Within CCSD(T)//ωB97X-D3(BJ), the gas-phase dissociative electron attachment e⁻ + ZnMeEt → ZnMe⁻ + C2H5 (remark: not checked against measurements) is found to have an E_th (thermochemical, 0 K) of 2.15 eV.
Within ωB97M-V//ωB97X-D3(BJ), F⁻ formation from gaseous HfF3(OH) by electron-induced ion-pair dissociation, leaving HfF2(OH)⁺ (remark: not checked against measurements) is found to have an E_th (thermochemical, 0 K) of 11.02 eV.
Within PBE0-D3(BJ)//ωB97X-D3(BJ), gas-phase negative ion formation via e⁻ + CoH2 → CoH⁻ + H (remark: not checked against measurements; a ground state's spin is unsure) is found to have an E_th (thermochemical, 0 K) of 1.72 eV.
Within PBE0-D3(BJ)//ωB97X-D3(BJ), the gas-phase dissociative ionization e⁻ + W(iPr)Cl5 → W(iPr)Cl4⁺ + Cl + 2 e⁻ (remark: not checked against measurements; a ground state's spin is unsure) is found to have an E_th (thermochemical, 0 K) of 9.85 eV.